We ran PBE+D3(BJ) on Sb7Br3 (C2/m) (remark: doubtful) and found that its N(EF) is 0.490 states/eV per atom.